Calculated properties

[PET-OMat-S (machine-learned potential)] MgZn3O4 in P-4m2, +1% biaxial strain in the (001) plane: volume = 12.4 Å³ per atom
[GAM] ScAlN2 in R-3m, at 2.5 GPa: volume = 9.9 Å³ per atom
[SevenNet-0 (machine-learned potential)] monoclinic Rb4HFBr2 in P2/m, monoclinic: volume = 34.5 Å³ per atom
[HSE06] trigonal SrLi2Se2 in P-3m1, trigonal: volume = 23.1 Å³ per atom
[r2SCAN] tetragonal MoNa2OF5 in I4mm, tetragonal: volume = 15.5 Å³ per atom
[r2SCAN] rhombohedral SnZnSc2O6 in R3, rhombohedral, +2% uniaxial deformation along [0001]: volume = 11.7 Å³ per atom
[MACE-MPA-0 (machine-learned potential)] rhombohedral AuLaO2 in R-3m, rhombohedral, (0001) biaxial strain, ε = +1%: volume = 19.8 Å³ per atom
[PBEsol] tetragonal Ag2MgCa3 in P4/mmm, tetragonal: volume = 26.2 Å³ per atom
[MACE-MPA-0 (machine-learned potential)] orthorhombic NbTiZrN3 in Imm2, orthorhombic: volume = 11.0 Å³ per atom
[BEEF-vdW] trigonal Mo4HfSe9Te in P3m1, trigonal: volume = 22.9 Å³ per atom
[rVV10] rhombohedral WSTe in R3m, rhombohedral, (0001) biaxial strain, ε = +1%: volume = 22.7 Å³ per atom
[HSE06] triclinic Cu2BeMgF8 in P-1, triclinic: volume = 10.5 Å³ per atom